At the r2SCAN+rVV10 level, the band of the antisymmetric deformation of SiH3 bonded to Ge (2 modes per cell) at the reacting site after the step SiH4(g) → SiH3* + H* (at the two atoms of one dimer (bare Si and bare Ge)) on Si(001)-2×1 with adsorbed H on all spectator sites (lateral cell size 2.4 nm²) (remark: the product may have lower forms) shows an intensity-weighted harmonic frequency ΣI_iω_i/ΣI_i of 939 1/cm and a harmonic frequency with H replaced by D of 673 1/cm. According to r2SCAN+rVV10, the band of the wag of CH2 bonded to two C (one mode per cell) at the reacting site after the step O-H* + Si(nPr)(OMe)3 → O-Si(nPr)(OMe)2* + MeOH on a-SiO2 with 4.1 surface OH sites per nm² (lateral cell size 1.5 nm²) (remark: such values missed their lab check in r2SCAN+rVV10; one small patch, and a learned potential made the glass; the product may have lower forms) has a harmonic vibrational wavenumber ν̃ of 1364 1/cm. According to rev-vdW-DF2, the band of the bend of OH bonded to two Hf (the higher in wavenumber of 2 such; one mode per cell) at the reacting site before the step Mo(CO)6 → Mo(CO)5* + CO on hydroxylated (-111) face of monoclinic-phase HfO2 with singly coordinated OH at 2.3 nm⁻² and bridging OH at 2.3 nm⁻² (lateral cell size 1.3 nm²) (remark: such values missed their lab check in r2SCAN+rVV10) has a harmonic vibrational wavenumber ν̃ of 1080 1/cm. At the r2SCAN+rVV10 level, a gain peak (mostly the symmetric N-H stretch of weakly hydrogen-bonded NH2 bonded to Si; the lower in wavenumber of 2 such) in the infrared difference spectrum (after less before, reacting groups only, field normal to the surface, 20 cm-1 line width) of the step N-H* + Hf(MeCp)2Me(OMe) → N-Hf(MeCp)2(OMe)* + CH4 on β-Si3N4(0001) with 6.0 NH2 and 6.0 NH per nm² (1.5 nm² cell) (remark: such values missed their lab check in r2SCAN+rVV10; the product may have lower forms) shows a harmonic vibrational wavenumber ν̃ of 3466 1/cm.